Calculated properties

GeMn3 (Pm-3m, #221), (311)-oriented surface, d_slab = 5.4 Å; optPBE-vdW (remark: doubtful); N(E) within ~0.2 eV of EF 1.052 states/eV per atom; spin polarization P close to the Fermi level 10.46 %; maximum local spin moment 3.156 Bohr magnetons